Calculated properties

BeZnS2 [Pmc21]; DFT-r2SCAN; theoretical VBM–CBM gap 3.7 eV
SnGe7Si4 [P3m1]; r²SCAN+rVV10; formation energy 0.1 eV per atom